Simulation summary

hafnon (HfSiO4), Si on the Hf site, charge 0, atom: Si with 5 O at 1.77 to 1.89 Å and 1 Si at 2.57 Å, part of the defect
functional: r²SCAN ΔSCF
remark: such values missed their lab check; the frozen core may make Si's shifts 10 to 20% too large
Si 2p core-level shift relative to the perfect crystal: 2.48 eV
Si 2p BE shift due to initial-state effects, relative to the perfect lattice: 2.86 eV
screening contribution to the Si 2p binding-energy shift with respect to the pristine crystal: -0.38 eV

orthorhombic Ti2ZrO [#65], r2SCAN structure, axes c < a < b
functional: PBEsol + Boltzmann transport with a constant mean free path
remark: the same calculation in r2SCAN missed its lab check; the mean Hall coefficient's sign depends on the scattering that is assumed
ordinary R_H (B ∥ a, B → 0, 295 K): 0.384 ×10⁻¹⁰ m³/C
ordinary low-field Hall coefficient R_H for B ∥ b at 295 K (negative for electrons): 1.31 ×10⁻¹⁰ m³/C
R_H (ordinary, B → 0, B ∥ c, T = 295 K, negative if electron-like): -2.33 ×10⁻¹⁰ m³/C
direction-averaged ordinary low-field Hall coefficient R_H at 295 K (negative for electrons): -0.210 ×10⁻¹⁰ m³/C

rs-AlN with 8.33 cation% Ca and 8.33 cation% Si, stress-free, one quasi-random Al40Ca4Si4N48 cell
functional: LDA
remark: not checked against measurements
a: 4.073 angstrom

β-Si3N4(0001) with 6.0 OH and 6.0 NH per nm², reaction Ru(dmbd)(CO)3 → Ru(dmbd)(CO)2* + CO (Ru(dmbd)(CO)3 = tricarbonyl(2,3-dimethylbutadiene)ruthenium), 1.50 nm² cell
functional: ωB97M-V//r²SCAN+rVV10
remark: r2SCAN+rVV10 missed its lab check on barriers; the slab has a lower form
activation energy E_a referenced to the adsorbed state: 1.46 eV
ΔE_TS (vs. separated reactants): 0.75 eV

O3 adsorbed on Ir(111) with an O precoverage of 9.7 nm⁻², 1.03 nm² cell
functional: RPBE//rev-vdW-DF2
remark: the same calculation in rev-vdW-DF2 missed its lab check on clean surfaces; the layer rearranges into a higher form than its reference, and a lower one may exist; it may split as it lands; an adsorbed state may be short-lived; the search may have missed a lower arrangement of the layer
change in adsorption energy relative to the clean surface (positive = weaker binding): 1.17 eV

ferroelectric orthorhombic HfO2, In incorporated on the Hf sublattice, in its lowest form at each charge
functional: HSE06
remark: not checked against measurements
formation energy relative to the unstrained crystal at -1.5% hydrostatic volume strain, charge -1, Fermi energy at the valence band edge: 79 meV
formation energy relative to the unstrained crystal at +1.5% hydrostatic volume strain, charge -1, Fermi energy at the valence band edge: -76 meV
formation energy at -2% (001) biaxial strain relative to the unstrained crystal, charge state -1, Fermi level at the valence band maximum: 86 meV
formation energy at +2% (001) biaxial strain relative to the unstrained crystal, charge state -1, Fermi level at the valence band maximum: -119 meV
formation energy relative to the unstrained crystal at -1% strain under [100] uniaxial stress, charge -1, Fermi energy at the valence band edge: 0 meV
formation energy relative to the unstrained crystal at +1% strain under [100] uniaxial stress, charge -1, Fermi energy at the valence band edge: -3 meV

Sr/Mo co-substituted ZrO2 (monoclinic, P21/c) with cation fractions of 3.12% and 3.12%, respectively, stress-free, one quasi-random Zr30SrMoO64 cell
functional: HSE06
remark: not checked against measurements
average ion-clamped dielectric constant ε_∞: 4.56

amorphous multicomponent oxide with In, Ga and Zn cations in a mole ratio of 4:2:3, O atom (neighbours Zn at 1.98 Å (which has 4 O), Zn at 2.03 Å (4 O), In at 2.15 Å (5 O), In at 2.28 Å (4 O); 2.82 Å from the defect) at an O vacancy (charge 0; the missing O was bonded to 2 In and 2 Zn; nearest metals In at 2.1 Å, Zn at 2.1 Å, Zn at 2.6 Å, In at 3.2 Å and In at 3.5 Å)
functional: r2SCAN
remark: such values missed their lab check; a learned potential made the glass; it may ionize in a larger cell; includes a lasting rearrangement of the glass
¹⁷O QCC (C_Q): 2.99 MHz
quadrupole asymmetry parameter η: 0.70